We ran DFT-r2SCAN on Co diffusion along the Σ7 (21-30)[0001] symmetric tilt grain boundary in hcp Ru (remark: this method missed its lab check) and found that its energy of substitutional Co relative to the lowest-energy Co configuration there is 0.00 eV, its relative energy of the substitutional Co–vacancy pair on Ru sites, referenced to the most stable Co state there is 0.87 eV and its Co interstitial(cy) energy relative to the Co ground-state configuration there is 0.70 eV.